fluorine substituting for oxygen in amorphous InGaZnO₄ with a low density of 5.53 g/cm³, threefold O site in the pristine host, with Ga at 1.85 Å and Zn at 1.87 and 1.97 Å by HISS (remark: a learned potential made the glass; not checked against measurements; one site in one model) -> O-vacancy filling reaction energy vs. ½F₂ (q_empty = 0, q_filled = +1, E_F at CBM, favorable below zero) -4.94 eV, O-vacancy filling reaction energy vs. ½F₂ (q_empty = +2, q_filled = +1, E_F at CBM, favorable below zero) -5.16 eV